Computed values

1. monoclinic BaCeCl5 (C2/c): r2SCAN+U local magnetic moment on Ce 0.99 μ_B
2. TlMnF4 (C2/c): r2SCAN+U local magnetic moment on Mn 3.29 μ_B; vs experimental value: TlMnF4 (phase not stated): ordered moment 3.13 μB (for Mn, 1.34 K, neutron powder diffraction)